DFT results

Within r2SCAN+U, VMg2O3 (space group C2/m) is found to have a shear modulus G of 125 GPa and a tensile modulus of 302 GPa. Within r2SCAN+rVV10, ZrY2GeTe6 (space group R-3m) is found to have a cell volume per atom of 32.0 Å^3/atom.